According to r²SCAN+rVV10, orthorhombic In3AsSe3 (No. 31) has an average on-site IFC (In) of 138 N/m, an average on-site IFC (As) of 164 N/m and an average on-site IFC (Se) of 109 N/m.